Computed values

Within r2SCAN with HSE06 band edges, germanium substituting for boron in β-BH$_4$K (Δμ from equilibrium with the host's decomposition products) is found to have a formation energy with Fermi level at valence band top (charge +1) of -1.25 eV, a formation energy with Fermi level at valence band top (charge 0) of 3.87 eV and a formation energy with Fermi level at valence band top (charge -1) of 9.04 eV.